| Formula | Space group | System | Functional | Remark | N(E) within ~0.4 eV of E_F [states/eV per atom] |
|---|---|---|---|---|---|
| TaNb2MoGe8 | No. 6 | Al-for-Ge substitution (site 1 of 8), substituted fraction x = 1/16 | vdW-DF2 | - | 0.598 |
| MgSc5Pt4 | P4/mmm | neutral Sc vacancy (site 2 of 3), 40-atom cell | r²SCAN | doubtful: a label or description may not fit the structure that was computed | 0.649 |
| YbCuPbSe3 | No. 63 | neutral H interstitial, supercell size: 36 atoms | GGA-PBEsol | - | 2.281 |
| Hf2Zr4TiN7 | No. 8 | neutral N-site vacancy (site 6 of 7), supercell size: 42 atoms | r²SCAN | - | 0.345 |